- Ti2Rh (I4/mmm), Sr substituting for Rh, 1 in 9: r2SCAN+SOC substitution energy 6.34 eV